Computed values

With ωB97M-V//r2SCAN+rVV10, we obtain for the reaction OH* + aniline → NHPh* + H2O (surface group's replacement) on amorphous SiO2 surface bearing 4.1 OH groups per nm² (in-plane supercell area 1.45 nm²) (remark: not checked against measurements; one patch of a glass that a learned potential made) an energy of adsorption before reaction, with negative values for bound states of -1.17 eV, an overall reaction energy, from separated reactants to separated products of 0.30 eV, a reaction energy at the most stable site found, from separated reactants to separated products of 0.08 eV, an energy of the adsorbed products relative to the separated reactants, before desorption of -0.12 eV and an energy of desorption of the gaseous product of 0.43 eV. With rev-vdW-DF2//r2SCAN+rVV10, we obtain for the etch step (*Si)2(*SiCl)SiCl + Cl(g) → (*Si)2SiCl2 + *SiCl• (Cl• breaking the Si-Si dimer bond) on Si(100)-(2×1), with one Cl on each dimer atom (1.18 nm² cell) (remark: not checked against measurements; without the halogen atom's spin-orbit coupling) an energy of adsorption before the reaction step (negative if bound) of -0.41 eV and a reaction energy referenced to the separated reactants of -1.57 eV.